At the PBEsol + Boltzmann transport with a constant mean free path level, V$_{3}$B$_{4}$ (Immm) (r2SCAN-optimized geometry with lattice parameters a < b < c) (remark: the same calculation in r2SCAN missed its lab check) shows an ordinary weak-field Hall coefficient at 295 K (negative if electron-like) (field along a) of -2.33 ×10⁻¹⁰ m³/C, an ordinary weak-field Hall coefficient at 295 K (negative if electron-like) (field along b) of -0.618 ×10⁻¹⁰ m³/C, an ordinary weak-field Hall coefficient at 295 K (negative if electron-like) (field along c) of -1.32 ×10⁻¹⁰ m³/C and an ordinary weak-field Hall coefficient at 295 K (negative if electron-like) (averaged over directions) of -1.42 ×10⁻¹⁰ m³/C.

According to PBEsol + Boltzmann transport with a constant relaxation time, Pd$_{5}$GaAs (P4/mmm) (r2SCAN-relaxed structure) (remark: the same calculation in r2SCAN missed its lab check on Hall coefficients for a constant mean free path) has an ordinary weak-field Hall coefficient at 295 K (negative if electron-like) (field along a) of 4.79 ×10⁻¹⁰ m³/C, an ordinary weak-field Hall coefficient at 295 K (negative if electron-like) (field along c) of 0.028 ×10⁻¹⁰ m³/C and an ordinary weak-field Hall coefficient at 295 K (negative if electron-like) (averaged over directions) of 3.20 ×10⁻¹⁰ m³/C.

According to LAK + Boltzmann transport with a constant mean free path, BaAg$_{2}$ (P6/mmm) (r2SCAN-relaxed structure) (remark: the same calculation in r2SCAN missed its lab check) has an ordinary weak-field Hall coefficient at 295 K (negative if electron-like) (field along a) of -8.12 ×10⁻¹⁰ m³/C, an ordinary weak-field Hall coefficient at 295 K (negative if electron-like) (field along c) of -7.64 ×10⁻¹⁰ m³/C and an ordinary weak-field Hall coefficient at 295 K (negative if electron-like) (averaged over directions) of -7.96 ×10⁻¹⁰ m³/C.

According to PBEsol + Boltzmann transport with a constant relaxation time, HfGa$_{2}$ (I4$_{1}$/amd) (r2SCAN-relaxed structure) (remark: the same calculation in r2SCAN missed its lab check on Hall coefficients for a constant mean free path; a component's sign depends on the scattering that is assumed) has an ordinary weak-field Hall coefficient at 295 K (negative if electron-like) (field along a) of 1.25 ×10⁻¹⁰ m³/C, an ordinary weak-field Hall coefficient at 295 K (negative if electron-like) (field along c) of 0.436 ×10⁻¹⁰ m³/C and an ordinary weak-field Hall coefficient at 295 K (negative if electron-like) (averaged over directions) of 0.981 ×10⁻¹⁰ m³/C.

At the r²SCAN + Boltzmann transport with a constant relaxation time level, Mg4Ir7As6 (Im-3m) (r2SCAN structure) (remark: this method missed its lab check on Hall coefficients for a constant mean free path) shows an ordinary weak-field Hall coefficient at 295 K (negative if electron-like) of 4.01 ×10⁻¹⁰ m³/C.

At the LAK + Boltzmann transport with a constant mean free path level, Ca$_{2}$Pd$_{2}$Ga (C2/c) (crystal structure from r²SCAN, cell edges b, c, a in order of increasing length) (remark: the same calculation in r2SCAN missed its lab check; the mean Hall coefficient's sign depends on the scattering that is assumed; so anisotropic that a polycrystal's value can lie far from the mean) shows an ordinary weak-field Hall coefficient at 295 K (negative if electron-like) (averaged over directions) of 5.48 ×10⁻¹⁰ m³/C.

At the LAK + Boltzmann transport with a constant mean free path level, SrAlSi (P$\bar{6}$m2) (r2SCAN-relaxed structure) (remark: the same calculation in r2SCAN missed its lab check; the mean Hall coefficient's sign depends on the scattering that is assumed) shows an ordinary weak-field Hall coefficient at 295 K (negative if electron-like) (field along a) of 1.05 ×10⁻¹⁰ m³/C, an ordinary weak-field Hall coefficient at 295 K (negative if electron-like) (field along c) of -2.84 ×10⁻¹⁰ m³/C and an ordinary weak-field Hall coefficient at 295 K (negative if electron-like) (averaged over directions) of -0.247 ×10⁻¹⁰ m³/C.

At the r²SCAN + Boltzmann transport with a constant mean free path level, LuAgPb (P$\bar{6}$2m) (r2SCAN-relaxed structure) (remark: this method missed its lab check; the bands' parts of the mean Hall coefficient nearly cancel, so unequal scattering could change even its sign; so anisotropic that a polycrystal's value can lie far from the mean) shows an ordinary weak-field Hall coefficient at 295 K (negative if electron-like) (field along a) of -33.3 ×10⁻¹⁰ m³/C, an ordinary weak-field Hall coefficient at 295 K (negative if electron-like) (field along c) of 83.5 ×10⁻¹⁰ m³/C and an ordinary weak-field Hall coefficient at 295 K (negative if electron-like) (averaged over directions) of 5.61 ×10⁻¹⁰ m³/C.